{"formula": "NiZnMg₂", "sg": "#123", "xc": "PBEsol+DMFT", "max. long-lived d moment (PM state) [Bohr magnetons]": 0.059, "largest equal-time local magnetic moment of any d shell [Bohr magnetons]": 0.852, "m*/m_band": 1.153}
{"formula": "ordered MoIn₀.₅Ga₀.₅O₃", "sg": "#6", "xc": "r2SCAN meta-GGA", "volume per atom [Å³ per atom]": 12.9}
{"formula": "Ga₂CuMg₆", "sg": "#189", "xc": "r2SCAN meta-GGA", "density of states within about 0.2 eV of the Fermi energy [states/eV per atom]": 0.352}
{"formula": "ordered Mg₀.₂₅Zn₀.₇₅Se₀.₅Te₀.₅", "sg": "#6", "xc": "DFT (PBEsol)", "heat of formation [eV per atom]": -0.64}